DFT results

ordered CaAuAs0.5Sb0.5 (P3m1, #156), (11-20) face, slab thickness = 4.5 Å
functional: MVS
ionization energy: 4.0 eV

PtAu2 (P-3m1), neutral Pt vacancy, 27-atom cell, Pt-rich
functional: MACE-MPA-0 (machine-learned potential)
defect formation energy: 1.0 eV

ZnCdMgSe3 (P3m1, #156)
functional: HSE12s
theoretical widest band gap in the vicinity of the Fermi level: 2.210 eV
theoretical E_LUMO − E_HOMO: 2.210 eV

ordered CuIn0.5Ga0.5SeTe (C2, #5), (100) face, slab thickness = 14.7 Å
functional: DFT-HSE06
CBM depth below vacuum: 3.6 eV